Computed values

Formula & Symmetry & Theory & Result \\
\hline
Sn2Te2Se & R-3m & r2SCAN+rVV10 & interband part of Im ε(ω) at a photon energy of 3 eV 18; interband part of Im ε(ω) at a photon energy of 5 eV 7.6 \\
YMnW$_{2}$O$_{8}$ & P1 & r2SCAN+U & electron density-of-states effective mass 7.7 m0; effective density of states for electrons at room temperature 5.3e+20 cm⁻³; energy of the next same-spin conduction band above the lowest conduction band 0.01 eV; hole density-of-states effective mass 25 m0; effective density of states at the valence band edge at room temperature 3.1e+21 cm⁻³; energy separation to the next valence band of the same spin 1.19 eV \\
RaPu(PO$_{4}$)$_{2}$ & C2/c & r2SCAN meta-GGA & electron effective mass along the c axis 11 m0 \\
YInTe2 & P3m1 & HSE06 hybrid DFT & calculated direct band gap 2.10 eV; calculated E$_{gap}$ with SO coupling 0.83 eV; calculated spin-orbit-corrected direct band-gap energy 1.90 eV \\